Simulation summary

Formula, Case, Functional, Remark, Piezoelectrically stiffened longitudinal sound velocity along the c axis [km s⁻¹]
wurtzite GaN alloyed with Y at 41.7% of the cation sites, "zero stress, one Ga28Y20N48 special quasirandom structure (SQS)", r2SCAN+rVV10, not checked against measurements, 6.26
wurtzite-structure AlN containing 8.33 at.% boron and 8.33 at.% gadolinium relative to total cations, "zero stress, one Al40B4Gd4N48 special quasirandom structure (SQS)", DFT-r2SCAN, -, 9.48
wurtzite-structure GaN containing 12.5 at.% beryllium and 12.5 at.% tin relative to total cations, "zero stress, one Ga36Be6Sn6N48 special quasirandom structure (SQS)", DFT-PBEsol, not checked against measurements, 7.65
wurtzite AlN alloyed with Y at 41.7% of the cation sites, "zero stress, one Al28Y20N48 special quasirandom structure (SQS)", DFT (LDA), -, 7.34
wurtzite-structure AlN containing 8.33 at.% magnesium and 8.33 at.% titanium relative to total cations, "(0001) film, equibiaxial strain +1%, one SQS realization, cell contents Al40Mg4Ti4N48", r2SCAN+rVV10, not checked against measurements, 9.99
wurtzite-structure AlN containing 12.5 at.% calcium and 12.5 at.% zirconium relative to total cations, "zero stress, one Al36Ca6Zr6N48 special quasirandom structure (SQS)", DFT-r2SCAN, -, 8.77
wurtzite AlN alloyed with Y at 8.33% of the cation sites, "(0001) film, equibiaxial strain -2%, one SQS realization, cell contents Al44Y4N48", DFT-PBEsol, not checked against measurements, 10.13
wurtzite AlN alloyed with La at 8.33% of the cation sites, "(0001) film, equibiaxial strain -2%, one SQS realization, cell contents Al44La4N48", DFT-PBEsol, not checked against measurements, 9.76
wurtzite GaN with Er on 8.33% of the cation sites, "stress-free, one quasi-random Ga44Er4N48 cell", DFT-r2SCAN, not checked against measurements, 7.29
wurtzite-structure GaN containing 8.33 at.% calcium and 8.33 at.% hafnium relative to total cations, "(0001) film, equibiaxial strain +2%, one SQS realization, cell contents Ga40Ca4Hf4N48", r2SCAN+rVV10, not checked against measurements, 6.85
wurtzite-structure Al0.67Sc0.33N containing 8.33 at.% zinc and 8.33 at.% hafnium relative to total cations, "zero stress, one Al24Sc16Hf4Zn4N48 special quasirandom structure (SQS)", r2SCAN+rVV10, -, 7.32
wurtzite Zn0.67Mg0.33O with uncompensated vacancies on 2.08% of the O sites, "stress-free, one quasi-random Zn32Mg16O47 cell", DFT (LDA), not checked against measurements, 6.74
wurtzite AlN with Zn on 8.33% of the cation sites and Ti on 8.33% of the cation sites, "(0001) film at -2% biaxial strain, one quasi-random Al40Zn4Ti4N48 cell", r2SCAN+rVV10, not checked against measurements, 10.49
wurtzite Al0.67Sc0.33N alloyed with La at 16.7% of the cation sites, "(0001) film, equibiaxial strain +3%, one SQS realization, cell contents Al24Sc16La8N48", DFT-PBEsol, not checked against measurements, 6.89
wurtzite-structure AlN containing 25 at.% strontium and 25 at.% titanium relative to total cations, "zero stress, one Al24Sr12Ti12N48 special quasirandom structure (SQS)", DFT (LDA), -, 7.12
wurtzite AlN alloyed with Sc at 33.3% of the cation sites, "(0001) film, equibiaxial strain +2%, one SQS realization, cell contents Al32Sc16N48", DFT-PBEsol, not checked against measurements, 8.17
wurtzite Al0.67Sc0.33N in which Ca replaces 6.25% of the cations and 2.08% of the N sites are left vacant for charge compensation, "zero stress, one Al29Sc16Ca3N47 special quasirandom structure (SQS)", r2SCAN+rVV10, -, 8.66
wurtzite-structure GaN containing 8.33 at.% lithium and 8.33 at.% phosphorus relative to total cations, "zero stress, one Ga40Li4P4N48 special quasirandom structure (SQS)", DFT-PBEsol, not checked against measurements, 7.37
"wurtzite AlN with Sc on 25% of the cation sites, with the dopants filling adjacent basal planes in turn", "stress-free, Al36Sc12N48 cell", DFT-r2SCAN, -, 9.98
wurtzite-structure AlN containing 16.7 at.% calcium and 16.7 at.% silicon relative to total cations, "(0001) film, equibiaxial strain -3%, one SQS realization, cell contents Al32Ca8Si8N48", DFT-r2SCAN, not checked against measurements, 9.94
wurtzite GaN with Sc on 41.7% of the cation sites, "(0001) film at +2% biaxial strain, one quasi-random Ga28Sc20N48 cell", DFT-r2SCAN, not checked against measurements, 6.61
wurtzite-structure AlN containing 16.7 at.% boron and 16.7 at.% yttrium relative to total cations, "zero stress, one Al32B8Y8N48 special quasirandom structure (SQS)", r2SCAN+rVV10, -, 9.24
wurtzite GaN alloyed with Gd at 33.3% of the cation sites, "(0001) film, equibiaxial strain 0%, one SQS realization, cell contents Ga32Gd16N48", DFT-r2SCAN, not checked against measurements, 5.88
wurtzite-structure GaN containing 16.7 at.% calcium and 16.7 at.% titanium relative to total cations, "(0001) film, equibiaxial strain 0%, one SQS realization, cell contents Ga32Ca8Ti8N48", DFT (LDA), not checked against measurements, 7.00